Compound  Method  Remark  Activation barrier from the adsorbed reactant [eV]
reaction AlCpCl* → AlCl* + (Cp)* on Al-terminated γ-TiAl(110)  optB88-vdW//rev-vdW-DF2  the same calculation in rev-vdW-DF2 missed its lab check; the saddle has no imaginary mode on a rigid slab  0.41